Formula; Space group; Case; Method; Remark; Result
zinc-blende InP; F-43m; C on P's site, with the pure elements as reservoirs; rev-vdW-DF2 with HSE06 band edges; not checked against measurements; "defect formation energy E^f for a mid-gap Fermi level 2.75 eV; thermodynamically stable charge state at EF = E_VBM + Eg/2 -1 e"
wurtzite AlN; #186; point defect W_{i}, with the pure elements as reservoirs; HSE06; "a lower state may be missing; a hybrid suits this metal reservoir poorly; not checked against measurements"; "defect formation energy E^f for a mid-gap Fermi level 10.34 eV; thermodynamically stable charge state at EF = E_VBM + Eg/2 2 e; energy of formation for net charge +3 with the electron chemical potential at the VBM 2.60 eV; energy of formation for net charge +2 with the electron chemical potential at the VBM 4.74 eV; energy of formation for net charge +1 with the electron chemical potential at the VBM 7.70 eV; energy of formation for net charge 0 with the electron chemical potential at the VBM 11.51 eV"
ZrSiO4; #141; point defect Er_{Zr}, with the pure elements as reservoirs; HSE06; "a lower state may be missing; a hybrid suits this metal reservoir poorly; the guest's 4f shell is frozen; not checked against measurements"; "defect formation energy E^f for a mid-gap Fermi level 0.55 eV; thermodynamically stable charge state at EF = E_VBM + Eg/2 -1 e; energy of formation for net charge +1 with the electron chemical potential at the VBM 2.97 eV; energy of formation for net charge -1 with the electron chemical potential at the VBM 3.77 eV"
ZrO2; P42/nmc; interstitial Fe, with the pure elements as reservoirs; rev-vdW-DF2 with HSE06 band edges; "a lower state may be missing; not checked against measurements"; "defect formation energy E^f for a mid-gap Fermi level 2.08 eV; thermodynamically stable charge state at EF = E_VBM + Eg/2 2 e"
C; Fd-3m; Ir on C's site, with the pure elements as reservoirs; HSE06; "a hybrid suits this metal reservoir poorly; not checked against measurements"; "defect formation energy E^f for a mid-gap Fermi level 10.85 eV; thermodynamically stable charge state at EF = E_VBM + Eg/2 1 e; energy of formation for net charge +1 with the electron chemical potential at the VBM 8.20 eV; energy of formation for net charge 0 with the electron chemical potential at the VBM 11.39 eV; energy of formation for net charge -1 with the electron chemical potential at the VBM 15.66 eV"
ceria (CeO2); Fm-3m; interstitial Zn, with the pure elements as reservoirs; rev-vdW-DF2 with HSE06 band edges; "a lower state may be missing; not checked against measurements"; "defect formation energy E^f for a mid-gap Fermi level 0.87 eV; thermodynamically stable charge state at EF = E_VBM + Eg/2 2 e"
cubic Y2O3; #206; point defect Au_{Y}, on the 24d site with 6 O neighbours at a mean 2.28 Å, with the pure elements as reservoirs; HSE06; "a hybrid suits this metal reservoir poorly; not checked against measurements"; "defect formation energy E^f for a mid-gap Fermi level 10.30 eV; thermodynamically stable charge state at EF = E_VBM + Eg/2 -2 e; energy of formation for net charge +2 with the electron chemical potential at the VBM 8.40 eV; energy of formation for net charge +1 with the electron chemical potential at the VBM 9.40 eV; energy of formation for net charge 0 with the electron chemical potential at the VBM 10.44 eV; energy of formation for net charge -2 with the electron chemical potential at the VBM 15.95 eV"
baddeleyite-type HfO2; -; point defect Zr_{Hf}, with the pure elements as reservoirs; r2SCAN with HSE06 band edges; not checked against measurements; "defect formation energy E^f for a mid-gap Fermi level 0.17 eV; thermodynamically stable charge state at EF = E_VBM + Eg/2 0.00 e"